When a (11-20) slab of AuMg4Pd3 (space group R-3m) (11.2 Å film) is calculated with r2SCAN meta-GGA, the mean distance to the nearest neighbour is 2.693 Å, the distance between the film's outermost nuclei is 9.216 Å and the shortest distance between two atoms is 2.616 Å.
We ran r2SCAN meta-GGA on a (001) slab of AsRhSr (space group P213) (13.0 Å film) and found that its mean distance to the nearest neighbour is 2.577 Å, its distance between the film's outermost nuclei is 11.40 Å and its shortest distance between two atoms is 2.325 Å.
We ran r2SCAN+D3(BJ) on a freestanding sheet of Hf2Te6Ti (space group C2/m) (1 layer) and found that its mean distance to the nearest neighbour is 2.828 Å, its height between the outermost atoms is 3.545 Å, its lattice constant a is 3.914 Å and its lattice constant b is 20.33 Å.
When a (010) slab of Bi2O4Zn (space group C2/m) (8.5 Å film) is calculated with HSE06 hybrid DFT, the mean distance to the nearest neighbour is 2.014 Å, the distance between the film's outermost nuclei is 6.777 Å and the shortest distance between two atoms is 1.819 Å.